Within r²SCAN with spin-orbit coupling, Bi2OS2 [P4/nmm] is found to have an E_inv (r2SCAN, negative for inverted bands) of 2.36 eV.
BiInSe₂ [P4/mmm] was studied in r²SCAN with spin-orbit coupling, where its E_inv (r2SCAN, negative for inverted bands) equals -4.07 eV.
Within r²SCAN with spin-orbit coupling, Li2HgGeTe4 [I-42m] is found to have an E_inv (r2SCAN, negative for inverted bands) of 0.04 eV.
Within r²SCAN with spin-orbit coupling, rhombohedral antimony telluride is found to have an E_inv (r2SCAN, negative for inverted bands) of -0.12 eV.